Task: estimate the DFT-r2SCAN result for Cs₂TlNiBr₃Cl₃ (I4/mmm).
Answer: mean atomic volume 32 Å³/atom

Q: What does DFT-r2SCAN give for MnFeGa2 (R-3m)?
A: The mean atomic volume is 14 Å³/atom.

Q: What does DFT-r2SCAN give for Ir₂CoSb (I4/mmm)?
A: The formation energy is 0.0 eV/atom.

Q: What does r²SCAN+U give for CuFeSc₂O₅ (Pna2₁)?
A: The largest site-resolved magnetic moment is 3.37 μB, the magnetization is 0.00 T and the energetic preference for ferromagnetism over the lowest-lying alternative ordering is -3 meV per magnetic atom.

Task: estimate the DFT-r2SCAN result for MnIrB (Pmc21).
Answer: formation energy -0.4 eV/atom

Q: What does r²SCAN+rVV10 give for NiSe₂ (P6₃/mmc)?
A: The net magnetic moment μ is 0.0 μB per atom.

Task: estimate the r²SCAN+rVV10 result for the GaSn₂Sb (112̄0) surface (P3m1).
Answer: IP 4.6 eV

Q: What does DFT-r2SCAN give for CoSc₂VN₄ (P2₁/c)?
A: The formation energy is -1.3 eV/atom.

Task: estimate the DFT-r2SCAN result for LiLuO₂ (R3̄m).
Answer: mean atomic volume 12 Å³/atom

Task: estimate the DFT-HSE06 result for Zn₄Be₃Se₇ (R3).
Answer: calculated energy gap 3.5 eV

Q: What does DFT-r2SCAN give for the Fe₃Al (211) surface (Pm3̄n)?
A: The surface energy is 2.0 J/m2.

Q: What does r²SCAN+rVV10 give for Sn₂NbTe₆ (Pc)?
A: The net magnetic moment μ is 0.0 μB per atom.